Compound; Space group; System; Theory; Result
Ta2W9Mo; -; (10-10)-oriented slab, t_film ≈ 8 Å, surface ∥ parent {211}_cubic, outermost W → Re; HSE; calculated band gap 0.00 eV
CaZnSn; No. 216; (110)-oriented surface, 4.7 Å thick; HSE; calculated band gap 0.00 eV
HfZr3In4N8; I4mm; -; r²SCAN; formation energy -0.86 eV/atom
InAl4As3Sb2; No. 44; (010)-oriented surface, 8.4 Å thick; PET-OMAD-S (machine-learned potential); surface energy 0.63 J/m2